Calculated properties

According to r²SCAN+rVV10, the reaction MoCl5 → MoCl4* + Cl* at a full inhibitor layer of ethanethiol (bound by EtSH → C2H5S* + ½ H2; 5.9 per nm²) on clean Mo(110) (1.54 nm² of surface per supercell) (remark: the inhibitors move aside, over an unknown barrier) has a smaller reactive Mo-Cl separation at the transition state of 2.48 angstrom, a longer reacting Mo–Cl bond distance at the saddle point of 2.70 angstrom and a distance between the two reacting molybdenum atoms at the transition state of 2.86 angstrom.
According to r²SCAN+rVV10, the reaction MoO2Cl2 → MoO2Cl* + Cl* at a full inhibitor layer of trichloro(propyl)silane (bound by Si(nPr)Cl3 → SiC3H7Cl2* + Cl*; 1.7 per nm²), less one molecule per cell, on pristine (100) surface of TiN (1.78 nm² of surface per supercell) (remark: its electronic state is in doubt) has a TS bond length of the reacting Mo–Cl pair of 4.08 angstrom and a TS bond length of the reacting Cl–Ti pair of 2.50 angstrom.
At the r²SCAN+rVV10 level, the reaction MoCl5 → MoCl4* + Cl* at a full inhibitor layer of butanethiol (bound by BuSH → C4H9S* + ½ H2; 5.7 per nm²) on bare Ru(0001) (1.57 nm² cell) (remark: the inhibitors move aside, over an unknown barrier) shows a TS bond length of the reacting Mo–Cl pair of 2.99 angstrom and a TS bond length of the reacting Cl–Ru pair of 2.42 angstrom.
According to r²SCAN+rVV10, the reaction MoO2Cl2 → MoO2Cl* + Cl* at a full inhibitor layer of butanal (bound by butanal → C4H7O* + H*; 3.8 per nm²), less one molecule per cell, on clean C54-TiSi2(001) (1.57 nm² of surface per supercell) (remark: an unconfirmed saddle; the inhibitors move aside, over an unknown barrier; the slab has a lower form) has a TS bond length of the reacting Mo–Cl pair of 2.45 angstrom, a TS bond length of the reacting Mo–Si pair of 2.57 angstrom and a TS bond length of the reacting Cl–Ti pair of 3.32 angstrom.
According to r²SCAN+rVV10, the reaction MoCl5 → MoCl4* + Cl* at a full inhibitor layer of butanethiol (bound by BuSH → C4H9* + S* + ½ H2; 2.7 per nm²), less one molecule per cell, on clean W(110) (1.48 nm² of surface per supercell) (remark: an unconfirmed saddle) has a TS bond length of the reacting Mo–Cl pair of 3.68 angstrom, a TS bond length of the reacting Mo–W pair of 2.84 angstrom and a TS bond length of the reacting Cl–W pair of 2.47 angstrom.
According to r²SCAN+rVV10, the reaction MoO2Cl2 → MoO2Cl* + Cl* at a full inhibitor layer of bis(dimethylamino)dimethylsilane (bound by SiMe2(NMe2)2 → SiC6H17N2* + ½ H2; 1.2 per nm²), less one molecule per cell, on bare Pt(111) (1.67 nm² cell) has a TS bond length of the reacting Mo–Cl pair of 3.07 angstrom and a TS bond length of the reacting Cl–Pt pair of 2.85 angstrom.